With scalar-relativistic ωB97M-V, we obtain for the As + Re system (two neutral atoms in free space) (lowest electronic state found, relative to the separate atoms) (remark: not checked against measurements; lacks spin-orbit coupling, which matters here) an E$_{int}$ at R = 1 Å of 189.6 eV, an E$_{int}$ at R = 1.1 Å of 120.1 eV, an E$_{int}$ at R = 1.2 Å of 77.19 eV, an E$_{int}$ at R = 1.3 Å of 49.32 eV, an E$_{int}$ at R = 1.4 Å of 30.64 eV and an E$_{int}$ at R = 1.5 Å of 17.93 eV.

With scalar-relativistic LDA, we obtain for the Zr + Cd system (two neutral atoms in free space) (lowest electronic state found, relative to the separate atoms) (remark: not checked against measurements) an E$_{int}$ at R = 1.3 Å of 59.45 eV, an E$_{int}$ at R = 1.4 Å of 39.90 eV, an E$_{int}$ at R = 1.5 Å of 26.97 eV, an E$_{int}$ at R = 1.6 Å of 18.20 eV, an E$_{int}$ at R = 1.8 Å of 8.005 eV and an E$_{int}$ at R = 2 Å of 3.119 eV.

Calculations on an isolated pair of neutral Pd and Bi atoms (lowest electronic state found, relative to the separate atoms) with scalar-relativistic CCSD(T) (remark: not checked against measurements; lacks spin-orbit coupling, which matters here) yield an E$_{int}$ at R = 1.2 Å of 138.6 eV, an E$_{int}$ at R = 1.3 Å of 89.51 eV, an E$_{int}$ at R = 1.4 Å of 57.12 eV, an E$_{int}$ at R = 1.5 Å of 36.14 eV, an E$_{int}$ at R = 1.6 Å of 22.51 eV and an E$_{int}$ at R = 1.8 Å of 7.595 eV.

Calculations on the Kr + Re system (two neutral atoms in free space) (lowest electronic state found, relative to the separate atoms) with scalar-relativistic ωB97M-V (remark: not checked against measurements; lacks spin-orbit coupling, which matters here) yield an E$_{int}$ at R = 1.8 Å of 9.453 eV, an E$_{int}$ at R = 2 Å of 4.849 eV, an E$_{int}$ at R = 2.2 Å of 2.578 eV, an E$_{int}$ at R = 2.4 Å of 1.476 eV, an E$_{int}$ at R = 2.6 Å of 0.881 eV and an E$_{int}$ at R = 2.8 Å of 0.523 eV.

Calculations on the Si + Hf system (two neutral atoms in free space) (lowest electronic state found, relative to the separate atoms) with scalar-relativistic CCSD(T) (remark: not checked against measurements; lacks spin-orbit coupling, which matters here) yield an E$_{int}$ at R = 0.9 Å of 185.1 eV, an E$_{int}$ at R = 1 Å of 118.9 eV, an E$_{int}$ at R = 1.1 Å of 76.23 eV, an E$_{int}$ at R = 1.2 Å of 48.80 eV, an E$_{int}$ at R = 1.3 Å of 31.22 eV and an E$_{int}$ at R = 1.4 Å of 19.82 eV.

Calculations on the O + S system (two neutral atoms in free space) (lowest electronic state found, relative to the separate atoms) with scalar-relativistic MP2 (remark: not checked against measurements) yield an E$_{int}$ at R = 0.35 Å of 864.4 eV, an E$_{int}$ at R = 0.4 Å of 615.1 eV, an E$_{int}$ at R = 0.45 Å of 453.2 eV, an E$_{int}$ at R = 0.5 Å of 344.8 eV, an E$_{int}$ at R = 0.6 Å of 213.5 eV and an E$_{int}$ at R = 0.7 Å of 123.4 eV.

Calculations on the Zn + Lu system (two neutral atoms in free space) (lowest electronic state found, relative to the separate atoms) with scalar-relativistic r²SCAN (remark: not checked against measurements) yield an E$_{int}$ at R = 0.8 Å of 418.2 eV, an E$_{int}$ at R = 0.9 Å of 248.8 eV, an E$_{int}$ at R = 1 Å of 153.7 eV, an E$_{int}$ at R = 1.1 Å of 97.13 eV, an E$_{int}$ at R = 1.2 Å of 62.09 eV and an E$_{int}$ at R = 1.3 Å of 40.22 eV.

Calculations on the Ca + Ir system (two neutral atoms in free space) (lowest electronic state found, relative to the separate atoms) with scalar-relativistic ωB97M-V (remark: not checked against measurements; lacks spin-orbit coupling, which matters here) yield an E$_{int}$ at R = 1.6 Å of 4.888 eV, an E$_{int}$ at R = 1.8 Å of 0.400 eV and an E$_{int}$ at R = 2 Å of -1.086 eV.